DFT results

| formula | system | functional | remark | result |
|---|---|---|---|---|
| a free-standing (111) film of 5 cation layers cut from monoclinic (P21/c) ZrO2 | with 4 × (O added as a peroxide) on each face per 49 Å² cell | r2SCAN+rVV10 | not checked against measurements | effective coordination number (ECoN) of cation layer 1, counted from the surface (average of the two surfaces) 7.0; effective coordination number (ECoN) of cation layer 2, counted from the surface (average of the two surfaces) 6.6; effective coordination number (ECoN) of cation layer 3, counted from the surface (average of the two surfaces) 6.7 |
| a free-standing (001) film of 6 cation layers cut from monoclinic (P21/c) HfO2 | with 1 HF taken up on each face per 26 Å² cell | r2SCAN+rVV10 | not checked against measurements | effective coordination number (ECoN) of cation layer 1, counted from the surface (average of the two surfaces) 6.2; effective coordination number (ECoN) of cation layer 2, counted from the surface (average of the two surfaces) 6.7; effective coordination number (ECoN) of cation layer 3, counted from the surface (average of the two surfaces) 6.7 |
| T-phase (P42/nmc) Hf$_{0.5}$Zr$_{0.5}$O$_{2}$ (110) film with 2 layers of metal ions and vacuum on both sides | indexed on a 3.6 × 3.6 × 5.2 Å cell, Hf and Zr in alternate planes, with 2 × (O replaced by 2 F) on each face per 26 Å² cell | r2SCAN+rVV10 | not checked against measurements; the film left that phase as it relaxed, and what it became depends on the search | effective coordination number (ECoN) of cation layer 1, counted from the surface (average of the two surfaces) 6.9 |